Calculated properties

When TaGe2 (space group P6222) is calculated with DFT (r2SCAN), the lowest optical-branch frequency at the BZ center (negative for an imaginary mode) is 82.05 1/cm.
In experiments on BaTiO3 (P4mm), the electronic permittivity is 5.76 (square of refractive index) and the refractive index is 2.365 (at 546 nm). In experiments on BaTiO3 (tetragonal, P4mm), the size of the birefringence is 0.072 (single crystal, at 546.1 nm). We ran DFT-PBEsol on BaTiO3 (space group R-3) and found that its lowest optical-branch frequency at the BZ center (negative for an imaginary mode) is 109.9 1/cm, its one-third of the trace of the high-frequency dielectric tensor is 4.956, its zero-frequency electronic refractive index (directional average) is 2.226 and its optical anisotropy Δn (ne − no) is -0.149.
When Cd1 Cu2 Sr1 (space group R-3m) is calculated with DFT-PBEsol, the lowest optical-branch frequency at the BZ center (negative for an imaginary mode) is 67.78 1/cm, the phonon-limited basal-plane resistivity at 300 K is 7.573 μΩ·cm, the c-axis resistivity due to electron-phonon scattering at 300 K is 25.73 μΩ·cm, the electron-phonon coupling constant λ is 0.319 and the electron mean free path at 300 K is 12.71 nm.
We ran hybrid DFT (HSE06) on SnZnSe2 (space group Cm) and found that its lowest optical-branch frequency at the BZ center (negative for an imaginary mode) is 47.52 1/cm.
We ran DFT-PBEsol on As1 Ga1 In3 Sb3 (space group Pm) and found that its lowest optical-branch frequency at the BZ center (negative for an imaginary mode) is 28.24 1/cm.
When B2 La2 Ni1 Pd1 Rh4 (space group I4/mmm) (+1.5% [001] uniaxial strain) is calculated with DFT-PBEsol, the lowest optical-branch frequency at the BZ center (negative for an imaginary mode) is 48.15 1/cm.
We ran r2SCAN+D4 on Cs4 F5 Tl1 (space group I4) and found that its lowest optical-branch frequency at the BZ center (negative for an imaginary mode) is 35.31 1/cm, its one-third of the trace of the high-frequency dielectric tensor is 2.529, its zero-frequency electronic refractive index (directional average) is 1.590 and its optical anisotropy Δn (ne − no) is 0.002.
We ran DFT-PBEsol on Ga1 In1 S4 Sr1 (space group P4/nbm) and found that its lowest optical-branch frequency at the BZ center (negative for an imaginary mode) is 52.15 1/cm, its one-third of the trace of the high-frequency dielectric tensor is 5.858, its zero-frequency electronic refractive index (directional average) is 2.420 and its optical anisotropy Δn (ne − no) is 0.317.
When Li1 N1 S1 Sr2 (space group P4/mmm) is calculated with DFT (LDA), the lowest optical-branch frequency at the BZ center (negative for an imaginary mode) is 23.77 1/cm.
When Ga5P2AsSb2 (space group R3m) is calculated with DFT-PBEsol, the lowest optical-branch frequency at the BZ center (negative for an imaginary mode) is 35.28 1/cm, the mean κ_lat (T = 300 K) is 16.12 W/(m·K), the lattice contribution to the thermal conductivity normal to the c axis at 300 K is 18.63 W/(m·K), the c-axis κ_lat at 300 K is 11.09 W/(m·K) and the direction-averaged lattice contribution to the thermal conductivity at 300 K with every element isotopically pure is 16.43 W/(m·K).
We ran MACE-MPA-0 (machine-learned potential) on Al3 As1 Ga5 N7 (space group P3m1) and found that its lowest optical-branch frequency at the BZ center (negative for an imaginary mode) is 44.99 1/cm.
We ran r2SCAN+D3(BJ) on Hf1 Se3 Sn1 Te1 (space group P3m1) and found that its lowest optical-branch frequency at the BZ center (negative for an imaginary mode) is 20.63 1/cm.
When CdCN2 (cadmium cyanamide) (space group I-42d) ((100) in-plane biaxial strain of -1.5%) is calculated with DFT (r2SCAN), the lowest optical-branch frequency at the BZ center (negative for an imaginary mode) is 23.15 1/cm.
We ran DFT (r2SCAN) on Mg1 Na1 O2 Rb1 (space group C2/c) ((001) plane strained biaxially by +3%, remaining dimensions unchanged) and found that its lowest optical-branch frequency at the BZ center (negative for an imaginary mode) is 52.21 1/cm, its one-third of the trace of the high-frequency dielectric tensor is 2.826 and its zero-frequency electronic refractive index (directional average) is 1.681.
We ran MACE-MPA-0 (machine-learned potential) on ilmenite-type ZnSiO3 (space group R-3) (-2.25% uniaxial strain along [1-100]) and found that its lowest optical-branch frequency at the BZ center (negative for an imaginary mode) is 125.8 1/cm.
When Au1 In1 Te4 (space group C2/m) ((001) in-plane biaxial strain of +1.5%) is calculated with hybrid DFT (HSE06), the lowest optical-branch frequency at the BZ center (negative for an imaginary mode) is 32.73 1/cm.
When Cu2AlBS4 (space group I-4) (+1.6% biaxial strain in the (001) plane, other dimensions held) is calculated with hybrid DFT (HSE06), the lowest optical-branch frequency at the BZ center (negative for an imaginary mode) is 82.05 1/cm.
We ran DFT (r2SCAN) on Li2AlGaI8 (space group C2) (+1.5% uniaxial strain along [001], other dimensions held) and found that its lowest optical-branch frequency at the BZ center (negative for an imaginary mode) is 23.53 1/cm, its one-third of the trace of the high-frequency dielectric tensor is 3.292 and its zero-frequency electronic refractive index (directional average) is 1.815.
When Al1 Hf2 Ni1 (space group Pmm2) is calculated with HISS, the lowest optical-branch frequency at the BZ center (negative for an imaginary mode) is 53.02 1/cm.
We ran PET-OMat-S (machine-learned potential) on C1 Si3 (space group C2/m) and found that its lowest optical-branch frequency at the BZ center (negative for an imaginary mode) is 92.18 1/cm.
When Ti3InAl2 (space group P4/mmm) is calculated with DFT-PBEsol, the lowest optical-branch frequency at the BZ center (negative for an imaginary mode) is 97.23 1/cm, the phonon-limited basal-plane resistivity at 300 K is 13.69 μΩ·cm, the c-axis resistivity due to electron-phonon scattering at 300 K is 51.97 μΩ·cm, the electron-phonon coupling constant λ is 0.282 and the electron mean free path at 300 K is 6.305 nm.
When Ag4 Ca1 Cd1 S4 (space group C2/m) is calculated with hybrid DFT (HSE06), the lowest optical-branch frequency at the BZ center (negative for an imaginary mode) is 36.23 1/cm.
We ran DFT (r2SCAN) on Ge2 Ni1 Pt1 Ti2 (space group R3m) (+1% [0001] uniaxial strain) and found that its lowest optical-branch frequency at the BZ center (negative for an imaginary mode) is 111.8 1/cm, its one-third of the trace of the high-frequency dielectric tensor is 19.29 and its zero-frequency electronic refractive index (directional average) is 4.392.
When Hf1 Pd5 (space group Cmmm) is calculated with DFT-PBEsol, the lowest optical-branch frequency at the BZ center (negative for an imaginary mode) is 115.3 1/cm.